Computed values

compound; symmetry; case; functional; remark; result
monoclinic ZrO2; P21/c; Si on Zr's site next to Ti on Zr's site, charge -1, spin 1/2, about C1 symmetry, nucleus: O with 1 Si at 1.65 Å, 1 Ti at 2.03 Å and 1 Zr at 2.10 Å, 2.03 Å from the atom with the most spin; PBEsol on HSE06 geometries; -; "¹⁷O isotropic hyperfine coupling constant 3.33 MHz; ¹⁷O dipolar hyperfine coupling T (A∥ = a_iso + 2T) -0.82 MHz; ¹⁷O quadrupole coupling constant 1.80 MHz; site spin magnetisation (Voronoi-cell integration) 0.007 electrons"
Cl transfer from adsorbed SiCl₃I to the Mo/Si-terminated tetragonal MoSi₂(110) surface to give SiCl₂I* and Cl*; -; -; r2SCAN+rVV10//rev-vdW-DF2; not checked against measurements; reaction energy with each species adsorbed separately -0.64 eV
α-cristobalite SiO₂(101) with a single-silanol density of 4.9 nm⁻²; -; reaction O-H* + AsCl3 → O-AsCl2* + HCl (first ligand exchange), simulation box cross-sectional area: 1.63 nm2; transition-state theory on HSE06-D3(BJ)//r2SCAN+rVV10; r2SCAN+rVV10 missed its lab check on barriers; "log10(kf/s⁻¹) at 300 °C starting from the adsorbed pre-reaction complex 3.2; log10(kf/s⁻¹) at 400 °C starting from the adsorbed pre-reaction complex 4.4"
polar orthorhombic (Pca21) Hf0.75Zr0.25O2 with Gd on 12.5% of the cation sites and compensating vacancies on 3.12% of the O sites; -; stress-free, one quasi-random Hf21Zr7Gd4O62 cell, single domain, axis 1 the long one and 3 along the polarization as counted from fluorite; HSE06 hybrid DFT; not checked against measurements; "elastic constant C44 78 GPa; elastic constant C55 58 GPa; elastic constant C66 99 GPa"